When SnGeSi₄O₁₂ in C2 is calculated with MACE-MPA-0 (machine-learned potential), the E_f is -2.51 eV atom⁻¹.
When intermetallic LuZrPtAu₃ in Cm is calculated with GGA-PBE, the E_f is -0.86 eV atom⁻¹.
When vanadium platinum selenide (VPt₂Se₆) in C2/m is calculated with PBE+D3(BJ) (remark: doubtful: the cell's symmetry or starting geometry may have kept it from a lower structure), the E_f is -0.41 eV atom⁻¹.
We ran PBE+D3(BJ) on a 2D form of InGaSSe in P6₃mc (1L) and found that its E_f is -0.50 eV atom⁻¹.
When Ge₂BiSbTe₅ in Cm is calculated with GGA-PBE, the E_f is -0.09 eV atom⁻¹.
We ran GGA-PBE on cobalt copper silicide (Co₄Cu₅Si₃) in P-43m and found that its E_f is 0.17 eV atom⁻¹.
When ordered HgSe₀.₄Te₀.₆ in R3m is calculated with PET-OMAD-S (machine-learned potential), the E_f is -0.15 eV atom⁻¹.
We ran PET-OMAD-S (machine-learned potential) on a sheet of Hf2SeS3 and found that its E_f is -1.52 eV atom⁻¹.